Crystal & System & Functional & Remark & Result \\
\hline
amorphous HfO$_2$ surface bearing 6.7 OH groups per nm² & reaction [C4H9S]* + Y(MeCp)3 → MeCp* + [C4H9S]Y(MeCp)2 (Y(MeCp)3 = tris(methylcyclopentadienyl)yttrium) at a full inhibitor layer of butanethiol (bound by BuSH + OH* → C4H9S* + H2O; 3.3 per nm²), less one molecule per cell,, lateral cell area 1.19 nm², under 10 Pa of gas & transition-state theory on HSE06-D3(BJ)//r2SCAN+rVV10 & not checked against measurements; from a constrained structure, not a true saddle; one patch of a glass that a learned potential made; the constraint may raise the top; the products lie above the transition state; with estimated vibrations & log10 of the rate constant from the adsorbed state in s⁻¹ at 250 °C -9.3 \\
bare TiN(100) & reaction InMe3 → InMe2* + Me* (InMe3 = trimethylindium) at a full inhibitor layer of aniline (bound by aniline → C6H6N* + ½ H2; 4.5 per nm²), less one molecule per cell,, 1.78 nm² cell, gas at 10 Pa & transition-state theory on optB88-vdW//r2SCAN+rVV10 & not checked against measurements; its electronic state is in doubt; with estimated vibrations & log10 of the rate constant from the adsorbed state in s⁻¹ at 250 °C 2.8 \\
pristine Ru(0001) & reaction [C6H5N]H* + Ru(acac)3 → [C6H5N]Ru(acac)2* + Hacac (Ru(acac)3 = tris(acetylacetonato)ruthenium) at a full inhibitor layer of aniline (bound by aniline → C6H6N* + ½ H2; 1.9 per nm²), lateral cell area 1.57 nm², under 10 Pa of gas & transition-state theory on rev-vdW-DF2//r2SCAN+rVV10 & not checked against measurements; the top may be a constrained point on the way into the layer; with estimated vibrations & log10 of the rate constant from the adsorbed state in s⁻¹ at 250 °C 3.9 \\
pristine Cu(111) & reaction [C9H16N2]* + Ru(tmm)(CO)3 → [C9H16N2]Ru(tmm)(CO)2* + CO (Ru(tmm)(CO)3 = tricarbonyl(trimethylenemethane)ruthenium) at a full inhibitor layer of 1,3-diisopropylimidazol-2-ylidene (bound by IiPr → IiPr*; 1.3 per nm²), lateral cell area 1.48 nm², under 10 Pa of gas & transition-state theory on optB88-vdW//r2SCAN+rVV10 & not checked against measurements; from a constrained structure, not a true saddle; with estimated vibrations & log10 of the rate constant from the adsorbed state in s⁻¹ at 250 °C -23.5 \\
amorphous SiO$_2$ surface bearing 4.1 OH groups per nm² & reaction O-H* + RuCpEt(CO)2 → O-RuEt(CO)2* + CpH (RuCpEt(CO)2 = dicarbonyl(cyclopentadienyl)(ethyl)ruthenium) at a full inhibitor layer of bis(dimethylamino)dimethylsilane (bound by SiMe2(NMe2)2 + H* → SiC4H12N* + C2H7N; 2.1 per nm²), less one molecule per cell,, lateral cell area 1.45 nm², under 10 Pa of gas & transition-state theory on HSE06-D3(BJ)//r2SCAN+rVV10 & not checked against measurements; one patch of a glass that a learned potential made; the reference layer relaxed to a lower form; the slab has a lower form; with estimated vibrations & log10 of the rate constant from the adsorbed state in s⁻¹ at 250 °C -8.9 \\
bare W(110) & reaction MoO2Cl2 → MoO2Cl* + Cl* at a full inhibitor layer of butanethiol (bound by BuSH → C4H9S* + ½ H2; 6.1 per nm²), less one molecule per cell,, 1.48 nm² cell, gas at 10 Pa & transition-state theory on rev-vdW-DF2//r2SCAN+rVV10 & not checked against measurements; from a constrained structure, not a true saddle; the adsorbed precursor is ionized, so this holds only at about one per cell; the inhibitors move aside, over an unknown barrier; the reference layer relaxed to a lower form; the top may be a constrained point on the way into the layer; with estimated vibrations & log10 of the rate constant from the adsorbed state in s⁻¹ at 400 °C 10.3 \\
β-Si3N4(0001) with 6.0 OH and 6.0 NH per nm², carrying the product of Mo(cht)(CO)3 → Mo(cht)(CO)2* + CO & reaction Mo(cht)(CO)2* + H2 → Mo(cht)(CO)(H2)* + CO, 1.50 nm² cell, gas at 10 Pa & transition-state theory on rev-vdW-DF2//r2SCAN+rVV10 & not checked against measurements; a lower path may exist; the precursor's own reaction is doubtful; the slab has a lower form & log10 of the rate constant from the adsorbed state in s⁻¹ at 250 °C -5.1 \\
a-Al$_2$O$_3$ with 7.2 F/nm² & reaction HfCl4 → HfCl3* + Cl* at a full inhibitor layer of aniline (bound by aniline → aniline*; 0.9 per nm²), lateral cell area 1.11 nm², under 10 Pa of gas & transition-state theory on HSE06-D3(BJ)//r2SCAN+rVV10 & not checked against measurements; one patch of a glass that a learned potential made; the slab has a lower form; with estimated vibrations & log10 of the rate constant from the adsorbed state in s⁻¹ at 250 °C 10.9 \\
Si(100)-(2×1), with one H on each dimer atom & reaction Hf(OiPr)4 → HfC12H28O4(H)* (in which the surface's Si-H bond parts, with what it took from the surface in brackets; Hf(OiPr)4 = tetraisopropoxohafnium), 2.36 nm² cell, gas at 10 Pa & transition-state theory on HSE06-D3(BJ)//r2SCAN+rVV10 & r2SCAN+rVV10 missed its lab check on sticking probabilities; with estimated vibrations & log10 of the rate constant from the adsorbed state in s⁻¹ at 250 °C 2.3 \\
pristine Mo(110) & reaction [C4H9S]* + Al(iBu)3 → iBu* + [C4H9S]Al(iBu)2 (Al(iBu)3 = triisobutylaluminium) at a full inhibitor layer of butanethiol (bound by BuSH → C4H9S* + ½ H2; 5.9 per nm²), lateral cell area 1.54 nm², under 10 Pa of gas & transition-state theory on rev-vdW-DF2//r2SCAN+rVV10 & not checked against measurements; an inhibitor lifts off the surface, over an unknown barrier; from a constrained structure, not a true saddle; with estimated vibrations & log10 of the rate constant from the adsorbed state in s⁻¹ at 250 °C -48.6 \\
OH-terminated wurtzite ZnO(0001) with a bridging hydroxyl density of 5.6 nm⁻² & reaction MoO2Cl2 → MoO2Cl* + Cl* at a full inhibitor layer of aniline (bound by aniline + OH* → C6H6N* + H2O; 4.9 per nm²), less one molecule per cell,, lateral cell area 1.44 nm², under 10 Pa of gas & transition-state theory on optB88-vdW//r2SCAN+rVV10 & not checked against measurements; from a constrained structure, not a true saddle; the polar slab has an unscreened field; the top may be a constrained point on the way into the layer; the top of the way in, as none of the reaction's own was located; with estimated vibrations & log10 of the rate constant from the adsorbed state in s⁻¹ at 400 °C 9.0 \\